DFT results

We ran r²SCAN+rVV10 on PtI3Cl [I-4] and found that its net magnetization is 0.00 μB per atom.

We ran r2SCAN on ZrHf3N4 [P-6m2] and found that its enthalpy of formation is -1.94 eV atom⁻¹.